First-principles data

Y$_{2}$Pd$_{2}$Co [Immm], at p = 15 GPa; DFT (PBEsol); lattice parameter along the a axis 4.157 angstrom; lattice parameter c 7.953 angstrom; D$_{calc}$ 8.688 g/cm^3; mean distance to the closest neighbouring atom 2.574 angstrom; mean Pd-site bond distance (CN = 10) 2.722 angstrom
Pt$_{2}$Pd$_{3}$Si$_{4}$ [P3m1], at p = 5 GPa; DFT (PBEsol); volume 15.4 Å^3/atom
MnFe$_{3}$PtNi [Pmm2]; DFT (PBEsol) (remark: doubtful); lowest q = 0 optical phonon frequency ν$_{opt}$ (minus sign if imaginary) 88.61 cm⁻¹
C$_{4}$Cl$_{3}$CoO$_{4}$Ge [R3]; rev-vdW-DF2 (remark: doubtful); hole eff. mass (directional harmonic avg.) 9.204 m0
Y$_{2}$Au$_{4}$In$_{3}$ [P$\bar{3}$m1], using the Y$_{2}$Ni$_{4}$In$_{3}$ cell parameters; AM05; calculated VBM–CBM gap 0.00 eV
TaAg$_{2}$Al$_{5}$ [I4/mmm]; DFT (PBEsol); C33 128.1 GPa; C44 58.05 GPa; Poisson's ratio (Voigt–Reuss–Hill average) 0.281; isotropic aggregate V$_{P}$ 5.157 km/s; polycrystalline transverse sound velocity 2.847 km/s; Debye temperature from elastic constants 374.4 K
HfTa$_{2}$Fe$_{3}$ [P4/mmm]; r2SCAN meta-GGA; D$_{calc}$ 13.29 g/cm^3; mean distance to the closest neighbouring atom 2.649 angstrom; lattice parameter along the a axis 3.081 angstrom; lattice parameter c 9.316 angstrom; mean Hf-site bond distance (CN = 8) 2.744 angstrom
ordered Mg$_{0.5}$Cd$_{0.5}$Se [P$\bar{4}$m2]; HSE06 hybrid DFT; C33 60.89 GPa; C44 24.25 GPa; Poisson's ratio (Voigt–Reuss–Hill average) 0.347; isotropic aggregate V$_{P}$ 4.032 km/s; polycrystalline transverse sound velocity 1.953 km/s; Debye temperature from elastic constants 216.1 K